{"formula": "ZnGeO3", "sg": "Pnma", "case": "P substituting for Zn, 1 in 8", "xc": "PBEsol+D3(BJ)", "remark": "doubtful: it includes the strain energy of another functional's geometry", "substitutional energy [eV]": 2.99}
{"formula": "orthorhombic LaPd5", "sg": "Cmmm", "xc": "PBEsol", "a-axis lattice constant [Å]": 5.301, "b [Å]": 9.187, "lattice parameter c [Å]": 4.413, "crystal density [g/cm³]": 10.37, "average nearest-neighbor distance ⟨dNN⟩ [Å]": 2.731, "average bond length from La to its 18 closest atoms [Å]": 3.320}
{"formula": "triclinic potassium orthostannate", "sg": "P-1", "case": "Sr incorporated on the K sublattice (site 4 of 4), 1 in 16", "xc": "r2SCAN", "a-axis lattice constant [Å]": 6.589, "b [Å]": 6.502, "lattice parameter c [Å]": 9.730, "average nearest-neighbor distance at the 5-coordinate dopant site [Å]": 2.515, "relative change in volume per atom [%]": -0.057}
{"formula": "tetragonal Sr4In2N", "sg": "I41/amd", "case": "Hf incorporated on the Sr sublattice (13-fold site), 1 in 16", "xc": "r2SCAN", "a-axis lattice constant [Å]": 5.227, "lattice parameter c [Å]": 29.88, "average distance from the dopant site to its nearest neighbor [Å]": 1.947, "relative change in volume per atom [%]": -3.023}